Calculated properties

- c-silicon, C_i, charge -1, Cs symmetry, local vibrational mode: the highest of 2: r2SCAN Δω_harm (¹²C→¹³C at defect C) -31.9 1/cm
- TiO2 in the anatase structure with Ti-site substitution of 1 Si per 8 f.u., equilibrium P-42m lattice, parent anatase cell axes ordered so that a ≤ b: LDA (remark: the same calculation in PBEsol on the r2SCAN+rVV10 structure missed its lab check) high-frequency dielectric constant along a 6.42, bb component of the electronic dielectric tensor 6.42, optical-frequency dielectric constant for E ∥ c 6.03
- Pca2_1 HfO2 (101) slab in vacuum (8 cation layers), polar c axis, 1 O replaced by 2 Cl apiece on each surface per 36 Å² cell, faces labeled by the as-cut polarization: r²SCAN+rVV10 (remark: not checked against measurements; the film left that phase as it relaxed, and what it became depends on the search) effective coordination number (ECoN) of cation layer 1 from the positive polar face 5.8, effective coordination number (ECoN) of cation layer 2 from the positive polar face 6.3, effective coordination number (ECoN) of cation layer 3 from the positive polar face 6.8, effective coordination number (ECoN) of cation layer 4 from the positive polar face 6.8, effective coordination number (ECoN) of cation layer 5 from the positive polar face 6.8, effective coordination number (ECoN) of cation layer 6 from the positive polar face 6.8
- amorphous InGaZnO4 generated with a cooling rate of 270 K/ps, Zn atom (bonded to 4 O at 1.88 to 2.09 Å), defect-free, melt-quenched sample 8: r²SCAN with semicore states (remark: such values missed their lab check; a learned potential made the glass) nuclear quadrupole coupling constant C_Q of ⁶⁷Zn -26.9 MHz
- gas-phase dissociative electron attachment e⁻ + SiEt(OMe)3 → Si(OMe)3 + C2H5⁻: PBE0-D3(BJ)//ωB97X-D3(BJ) (remark: not checked against measurements) thermochemical threshold at 0 K 4.17 eV
- a single Mo adatom on Mo(110) with W in a quarter of its top layer: transition-state theory on PBEsol with r²SCAN+rVV10's prefactor (remark: not checked against measurements; the added element's arrangement is assumed) per-path rate constant for hopping in the lowest-barrier direction at 25 °C 9.2 s⁻¹, per-path rate constant for hopping in the lowest-barrier direction at 100 °C 1700 s⁻¹, per-path rate constant for hopping in the lowest-barrier direction at 250 °C 680000 s⁻¹, per-path rate constant for hopping in the lowest-barrier direction at 400 °C 1.9e+07 s⁻¹
- the reaction CH* → C* + H* on Si-terminated C49-TiSi2(021) (axes a < c < b): harmonic transition-state theory on rev-vdW-DF2 (remark: this method missed its lab check on barriers) base-10 logarithm of the forward reaction rate constant in s⁻¹ at 200 °C -1.5, base-10 logarithm of the forward reaction rate constant in s⁻¹ at 300 °C 1.1, base-10 logarithm of the forward reaction rate constant in s⁻¹ at 400 °C 2.9, log10 of the reverse rate coefficient in s⁻¹ per surface site at 300 °C, for unit coverages of the reacting species 2.0
- silanol-terminated alpha-cristobalite SiO2 (101) surface (4.9 single OH/nm²) after a HF uptake of 1.2 molecules/nm², 1.63 nm^2 surface supercell: r²SCAN+rVV10 mean Bader charge of added F bonded to 1 Si -0.87 e, d_F-Si (avg.), added F bound to 1 Si 1.586 Å
- interstitial H in amorphous In-Zn oxide (In:Zn = 2:1), mean over sites: HSE06 (relaxed in HSE06) (remark: a learned potential made the glass; not checked against measurements; leaves out levels buried in the valence band, so may be too shallow; some of its traps are shallow in r2SCAN, and may ionise in a larger cell) filled Kohn-Sham defect level relative to the conduction band minimum (charge -1, as a hydroxyl beside two trapped electrons) -0.65 eV
- Ru(acac)3 on Ru(0001) precovered with 13.2 × 10¹⁴ Al atoms/cm², 1.59 nm² cell, acac: acetylacetonate: rev-vdW-DF2 (remark: this method missed its lab check on clean surfaces; the search may have missed a lower arrangement of the layer; it binds differently on the clean surface) adsorption energy difference from the bare surface (positive if weaker) 2.53 eV
- one Ta atom on free-standing monolayer 1H-WSe2 with a vacancy of one W and three of its Se neighbours (cut from the upper face): r²SCAN+rVV10 (remark: not checked against measurements; leaving the opening costs more) top-to-bottom penetration barrier (E_b) from the as-landed adsorbed state 0.06 eV, E_a for penetration of the sheet from below, from the landing site 0.56 eV
- a-InGaO (In:Ga = 3:1), In atom (bonded to 6 O; 3.53 Å from the defect) at an O vacancy holding two H (charge 0; as two H on metals; the missing O was bonded to 2 In and 2 Ga; nearest metals Ga at 2.1 Å, In at 2.1 Å, Ga at 2.2 Å, In at 2.5 Å and Ga at 3.3 Å): r2SCAN (remark: not checked against measurements; a learned potential made the glass; with the core hole its sign may differ) initial-state chemical shift of the In 1s binding energy from its mean in the defect-free film -0.31 eV, change in the atom's initial-state In 1s binding energy on introducing the defect -0.02 eV
- amorphous Si3N4, surface groups: 4.3 NH2/nm² + 4.3 NH/nm², reaction C2H3O2* + H* → AcOH at a full inhibitor layer of acetic acid (bound by AcOH + NH2* → C2H3O2* + NH3; 4.3 per nm²), simulation cell cross-section 1.16 nm²: r²SCAN+rVV10 (remark: one patch of a glass that a learned potential made; the saddle may be that of another motion; the slab has a lower form) H–O separation at the saddle point for the bond that forms 0.99 Å, d_TS(N–H) of the bond cleaved in the reaction 2.53 Å, d_TS(O–Si) of the bond cleaved in the reaction 3.29 Å, lower bound on the imaginary frequency of the transition state 166 1/cm, zero-point vibrational energy correction to the reaction barrier 0.00 eV
- bond cleavage in SiH2Cl2* yielding SiHCl2* and H* on the Ni/Si-terminated (111) facet of NiSi decorated with Si adatoms at 2.6 nm⁻², cell cross-section 1.16 nm^2: harmonic transition-state theory on RPBE//rev-vdW-DF2 (remark: the reactant is unbound in this method, so this means little) base-10 logarithm of the forward reaction rate constant in s⁻¹ at 200 °C 6.6, base-10 logarithm of the forward reaction rate constant in s⁻¹ at 300 °C 7.4, base-10 logarithm of the forward reaction rate constant in s⁻¹ at 400 °C 8.0
- gas-phase reaction CH3N(CH3)CHCHN(CH3)CH3 → 2 CH3N(CH)CH3: ωB97M-V//PBE0-D3(BJ) (remark: not checked against measurements) ΔH_rxn at 298 K 348.6 kJ/mol
- rutile cell of 12 TiO2 formula units with 2 Ti replaced with In and 1 O atom removed, lowest arrangement found, stress-free, space group Pm, the ideal rutile cell's axes a ≤ b, single domain at 0 K and fixed strain: PBEsol (remark: the same calculation in r2SCAN+rVV10 missed its lab check; the rutile cell can't hold a distortion that may lower it; seems to include a switch that may be irreversible; the cell is polar, so this may be a frozen ferroelectric's response; undoped rutile TiO2 comes out much too soft) differential permittivity along c averaged over fields from −1 to +1 MV/cm 140, field-induced polarization at 1 MV/cm along c (stiffer field polarity) 5.28 μC cm⁻², volumetric energy density stored at a c-axis bias of 1 MV/cm of the stiffer polarity 2.50 J/cm³, induced dipole moment per unit volume at 1 MV/cm along +c or −c, whichever is dielectrically softer 19.41 μC cm⁻², energy storage density at 1 MV/cm in the softer direction along the c axis 8.64 J/cm³
- Langmuir–Hinshelwood step SiI(a) + H(a) → HI(a) + Si(a) on the Si-terminated (011) face of IrSi (cell edges ordered b < a < c): harmonic transition-state theory on rev-vdW-DF2 (remark: this method missed its lab check on barriers; an adsorbate has partly split; no saddle, and the path may rise further) lg(k_f/s⁻¹) at 200 °C, site-normalised, unit coverages 1.0, lg(k_f/s⁻¹) at 300 °C, site-normalised, unit coverages 3.1, lg(k_f/s⁻¹) at 400 °C, site-normalised, unit coverages 4.6
- gaseous GaCl2I⁻, doublet, anion of: dichloroiodogallium: ωB97X-D3(BJ) harmonic wavenumber of normal mode 1 of 6 in order of increasing frequency 78 1/cm, harmonic wavenumber of normal mode 2 of 6 in order of increasing frequency 92 1/cm, harmonic wavenumber of normal mode 3 of 6 in order of increasing frequency 128 1/cm, harmonic wavenumber of normal mode 4 of 6 in order of increasing frequency 209 1/cm, harmonic wavenumber of normal mode 5 of 6 in order of increasing frequency 329 1/cm, harmonic wavenumber of normal mode 6 of 6 in order of increasing frequency 338 1/cm
- Mo_3 cluster on H-terminated Si0.5Ge0.5(100)-(2×1) (one H per dimer atom), lowest-energy structure found, surface reactions included: r²SCAN+rVV10 (remark: an atom lies within the surface; it reacts with the surface, and a lower structure may well be missing) minimum Mo–Mo distance within the cluster 2.38 Å, shortest bond length to surface H 1.81 Å, net spin magnetisation of the cluster by Hirshfeld partitioning 0.0 μB, binding energy of the cluster to the surface, relative to the free cluster in the same frozen geometry (positive if bound) 7.91 eV
- protolytic elimination of HCl from AlCl3 + H2O2 to form Al(OOH)Cl2 in the gas phase: collision-limit rate theory on ωB97M-V//ωB97X-D3(BJ) (remark: this method missed its lab check on rates; no saddle was found, and the real rate may be far lower; a second search found a slower path, over a saddle) upper limit to log₁₀ k at 100 °C (high-pressure limit, k in cm³ molecule⁻¹ s⁻¹) -10.3, upper limit to log₁₀ k at 200 °C (high-pressure limit, k in cm³ molecule⁻¹ s⁻¹) -10.2, upper limit to log₁₀ k at 300 °C (high-pressure limit, k in cm³ molecule⁻¹ s⁻¹) -10.1, upper limit to log₁₀ k at 400 °C (high-pressure limit, k in cm³ molecule⁻¹ s⁻¹) -10.0
- Ta2N (P-31m), Cu migration by the vacancy mechanism, on Ta's site, paired with a vacancy of Ta: r2SCAN (remark: this method missed its lab check) Q at fixed vacancy concentration 3.17 eV
- wurtzite CdS (P63mc), Ge on S's site: DD-RSH-CAM (remark: a further charge may be stable) most positive stable charge 4 e
- 3C-SiC (F-43m), Ga on Si's site, charge -1, no free-carrier scattering, 1e20 defects/cm³, 300 K, relaxation-time approximation: r²SCAN + T-matrix and Boltzmann transport (remark: this method missed its lab check on dopants that give free carriers; the defect's scattering is probably a little low; may not be converged in the phonon mesh) upper cutoff frequency for 50% of the cumulative phonon thermal conductivity 2.6 THz, MFP below which phonons contribute 50% of the lattice thermal conductivity 1900 nm
- wurtzite GaN with Hf on 6.25% of the cation sites and compensating vacancies on 2.08% of the cation sites, stress-free, one quasi-random Ga44Hf3N48 cell, uniform polarization reversal through the layered hexagonal structure: HSE06 on r²SCAN+rVV10 geometries computed E_gap (at the transition state) 2.6 eV